Relaxed structures from a DFT study of C on O's site next to Hf on Zr's site in ZrO2 (P21/c); at a 3-fold site of O

They can include metastable forms, forms that only their symmetry keeps from distorting, and reference structures, such as a clean host or a free molecule. Many lattices were held, and may come from another functional. Learned potentials proposed many of the starting structures, and made any amorphous part.

A supercell with the defect (1 C, 1 Hf, 47 O and 23 Zr atoms, charge +4), relaxed in r2SCAN:
72
Lattice="-6.0151 5.2249 5.2704 -6.0151 -5.2249 5.2704 3.43 0 10.5114" pbc="T T T"
O -3.498 0.923 3.566
Zr -1.818 -0.23 3.755
Zr -4.701 -2.835 4.179
Zr -4.699 2.467 4.163
O -2.967 -1.78 4.466
O -1.075 1.253 5.155
O -0.616 -1.3 5.338
O -5.833 -1.319 5.399
O -5.741 3.973 5.404
O -3.925 -3.565 6.155
Zr -2.217 -2.367 6.362
O -4.041 1.999 6.654
Zr -5.244 -4.971 6.786
Zr 0.076 0.163 6.792
Zr -5.208 0.052 6.888
O -3.359 -0.756 6.996
O -3.478 3.944 7.378
C -4.135 2.826 7.651
O -6.681 -3.902 7.792
O -6.772 1.305 7.802
O -1.525 1.382 7.796
O -6.266 -1.402 7.988
O -1.058 -1.324 7.982
O -6.291 3.873 7.992
O -9.542 0.859 8.716
O 0.791 0.872 8.696
O -4.343 -4.567 8.764
O -4.546 0.598 8.885
Zr -7.829 -0.249 9.015
Zr -2.669 -0.203 9.011
Zr 2.52 -0.178 8.968
Zr -5.445 -2.875 9.398
Zr -5.719 2.319 9.354
O -3.684 -1.914 9.595
O -8.972 -1.726 9.931
O -2.042 1.287 10.41
O -7.176 1.214 10.455
O -6.489 -1.271 10.574
O -1.473 -1.245 10.643
O -4.757 1.913 11.185
O 0.281 1.745 11.316
O -4.818 -3.435 11.358
Zr -7.855 -2.409 11.565
Zr -3.052 -2.397 11.628
Zr -3.008 2.748 11.743
Zr -5.853 0.288 12.004
Zr -0.838 0.187 12.068
O 0.873 -0.869 12.349
O -4.162 -0.79 12.273
O -4.196 4.365 12.271
O -2.396 -3.878 13.03
O -2.376 1.35 13.094
O -7.53 1.368 13.056
O -7.023 -1.241 13.178
O -1.926 -1.343 13.305
O -1.893 3.871 13.273
O -5.154 0.974 13.881
Hf -8.466 0.012 14.222
Zr -3.483 -0.21 14.284
Zr -6.433 -2.841 14.677
Zr -6.359 2.474 14.686
O -4.766 -1.666 14.985
O -4.625 3.498 14.97
O -2.87 -3.955 15.679
O -7.913 1.295 15.686
O -2.67 1.262 15.729
O -7.818 -1.287 15.754
O -5.61 1.699 16.573
Zr -3.998 -2.416 16.874
Zr -3.943 2.83 16.883
Zr -6.838 0.239 17.332
O -5.199 -0.949 17.666

A supercell with the defect (1 C, 1 Hf, 47 O and 23 Zr atoms, charge +4), relaxed in HSE06:
72
Lattice="-6.0151 5.2249 5.2704 -6.0151 -5.2249 5.2704 3.43 0 10.5114" pbc="T T T"
O -3.488 0.941 3.545
Zr -1.819 -0.229 3.75
Zr -4.697 -2.833 4.183
Zr -4.697 2.468 4.156
O -2.978 -1.758 4.483
O -1.071 1.26 5.153
O -0.626 -1.301 5.341
O -5.846 -1.317 5.404
O -5.749 3.973 5.407
O -3.918 -3.575 6.125
Zr -2.219 -2.366 6.355
O -4.024 1.99 6.655
Zr -5.244 -4.961 6.781
Zr 0.077 0.161 6.798
Zr -5.207 0.049 6.897
O -3.373 -0.788 7.023
O -3.485 3.925 7.39
C -4.146 2.816 7.639
O -6.67 -3.897 7.786
O -6.764 1.304 7.796
O -1.509 1.383 7.79
O -6.276 -1.395 7.992
O -1.067 -1.323 7.99
O -6.3 3.88 7.998
O -4.324 -4.534 8.726
O -9.53 0.878 8.697
O 0.806 0.892 8.677
O -4.536 0.609 8.867
Zr -7.834 -0.253 9.014
Zr -2.67 -0.211 9.014
Zr 2.519 -0.175 8.963
Zr -5.722 2.311 9.345
Zr -5.445 -2.877 9.405
O -3.703 -1.89 9.629
O -8.979 -1.716 9.942
O -7.166 1.211 10.448
O -2.026 1.284 10.407
O -6.5 -1.274 10.578
O -1.483 -1.25 10.654
O -4.748 1.902 11.166
O -4.801 -3.467 11.334
O 0.297 1.727 11.298
Zr -7.858 -2.407 11.565
Zr -3.057 -2.394 11.631
Zr -3.014 2.744 11.743
Zr -5.854 0.29 12.009
Zr -0.833 0.186 12.071
O -4.184 -0.814 12.301
O -4.211 4.344 12.295
O 0.862 -0.885 12.368
O -2.384 -3.88 13.025
O -2.367 1.348 13.084
O -7.518 1.37 13.05
O -7.031 -1.236 13.176
O -1.939 -1.339 13.311
O -1.904 3.871 13.276
O -5.14 0.995 13.862
Hf -8.46 0.022 14.218
Zr -3.487 -0.211 14.282
Zr -6.429 -2.845 14.68
Zr -6.349 2.475 14.69
O -4.782 -1.644 15.009
O -4.638 3.523 14.993
O -2.859 -3.951 15.673
O -7.896 1.296 15.679
O -2.651 1.263 15.722
O -7.844 -1.29 15.752
O -5.592 1.684 16.554
Zr -4.003 -2.409 16.872
Zr -3.943 2.838 16.882
Zr -6.827 0.247 17.339
O -5.213 -0.966 17.687

A supercell with the defect (1 C, 1 Hf, 47 O and 23 Zr atoms, charge +4), relaxed in PBEsol:
72
Lattice="-6.0151 5.2249 5.2704 -6.0151 -5.2249 5.2704 3.43 0 10.5114" pbc="T T T"
O -3.493 0.932 3.551
Zr -1.82 -0.235 3.752
Zr -4.707 -2.842 4.179
Zr -4.704 2.461 4.162
O -2.977 -1.77 4.471
O -1.072 1.254 5.155
O -0.62 -1.3 5.337
O -5.838 -1.319 5.401
O -5.744 3.974 5.402
O -3.922 -3.567 6.137
Zr -2.217 -2.36 6.356
O -4.042 1.988 6.643
Zr -5.247 -4.962 6.78
Zr 0.074 0.168 6.795
Zr -5.213 0.054 6.895
O -3.369 -0.77 7.009
O -3.478 3.932 7.389
C -4.153 2.816 7.645
O -6.679 -3.897 7.791
O -6.774 1.306 7.801
O -1.521 1.38 7.796
O -6.271 -1.399 7.994
O -1.064 -1.324 7.983
O -6.29 3.878 7.99
O -4.331 -4.543 8.737
O -9.537 0.865 8.711
O 0.798 0.879 8.688
O -4.538 0.607 8.876
Zr -7.831 -0.257 9.019
Zr -2.666 -0.208 9.011
Zr 2.522 -0.186 8.967
Zr -5.723 2.316 9.348
Zr -5.448 -2.881 9.402
O -3.697 -1.897 9.617
O -8.976 -1.727 9.937
O -2.035 1.288 10.411
O -7.176 1.21 10.454
O -6.49 -1.27 10.577
O -1.476 -1.243 10.645
O -4.751 1.908 11.176
O -4.808 -3.45 11.349
O 0.292 1.736 11.307
Zr -7.853 -2.406 11.568
Zr -3.05 -2.388 11.631
Zr -3.003 2.752 11.742
Zr -5.852 0.298 12.004
Zr -0.839 0.194 12.069
O -4.175 -0.801 12.29
O -4.204 4.355 12.283
O 0.867 -0.876 12.356
O -2.393 -3.879 13.03
O -2.375 1.35 13.093
O -7.521 1.372 13.053
O -7.023 -1.241 13.179
O -1.93 -1.341 13.307
O -1.896 3.87 13.275
O -5.149 0.98 13.879
Hf -8.458 0.014 14.218
Zr -3.484 -0.216 14.287
Zr -6.433 -2.847 14.679
Zr -6.36 2.47 14.687
O -4.772 -1.66 14.995
O -4.634 3.507 14.981
O -2.87 -3.955 15.677
O -7.909 1.299 15.687
O -2.668 1.26 15.728
O -7.816 -1.283 15.76
O -5.605 1.697 16.569
Zr -3.996 -2.407 16.875
Zr -3.941 2.836 16.883
Zr -6.835 0.247 17.335
O -5.205 -0.954 17.675

A supercell with the defect (1 C, 1 Hf, 47 O and 23 Zr atoms, charge +4), relaxed in RPBE:
72
Lattice="-6.0151 5.2249 5.2704 -6.0151 -5.2249 5.2704 3.43 0 10.5114" pbc="T T T"
O -3.508 0.907 3.583
Zr -1.819 -0.234 3.753
Zr -4.704 -2.84 4.18
Zr -4.699 2.461 4.162
O -2.958 -1.799 4.447
O -1.081 1.246 5.153
O -0.606 -1.299 5.333
O -5.821 -1.319 5.396
O -5.73 3.977 5.398
O -3.932 -3.556 6.183
Zr -2.215 -2.365 6.363
O -4.043 1.992 6.656
Zr -5.249 -4.971 6.787
Zr 0.079 0.161 6.788
Zr -5.209 0.049 6.889
O -3.349 -0.736 6.974
O -3.473 3.949 7.37
C -4.135 2.825 7.659
O -6.694 -3.902 7.794
O -6.782 1.305 7.804
O -1.534 1.379 7.798
O -6.258 -1.411 7.987
O -1.047 -1.328 7.974
O -6.284 3.868 7.986
O -9.556 0.838 8.74
O 0.78 0.847 8.719
O -4.371 -4.6 8.801
O -4.551 0.588 8.906
Zr -7.826 -0.251 9.017
Zr -2.668 -0.201 9.008
Zr 2.525 -0.182 8.967
Zr -5.441 -2.881 9.398
Zr -5.718 2.321 9.356
O -3.669 -1.936 9.569
O -8.967 -1.738 9.92
O -2.058 1.291 10.407
O -7.188 1.212 10.461
O -6.48 -1.264 10.57
O -1.464 -1.238 10.635
O -4.768 1.929 11.203
O 0.263 1.768 11.336
O -4.835 -3.405 11.385
Zr -7.848 -2.41 11.561
Zr -3.051 -2.393 11.63
Zr -3.006 2.751 11.74
Zr -5.853 0.291 12.006
Zr -0.842 0.19 12.065
O -4.175 4.392 12.238
O -4.146 -0.767 12.251
O 0.885 -0.849 12.323
O -2.407 -3.873 13.037
O -7.54 1.37 13.059
O -2.386 1.351 13.098
O -7.01 -1.248 13.179
O -1.914 -1.345 13.301
O -1.88 3.868 13.268
O -5.168 0.95 13.904
Hf -8.474 0.006 14.231
Zr -3.48 -0.213 14.286
Zr -6.433 -2.842 14.672
Zr -6.363 2.471 14.685
O -4.607 3.47 14.941
O -4.75 -1.687 14.962
O -2.882 -3.958 15.683
O -7.924 1.296 15.7
O -2.679 1.258 15.734
O -7.799 -1.287 15.758
O -5.622 1.717 16.594
Zr -3.997 -2.416 16.874
Zr -3.94 2.829 16.879
Zr -6.841 0.239 17.334
O -5.186 -0.93 17.645
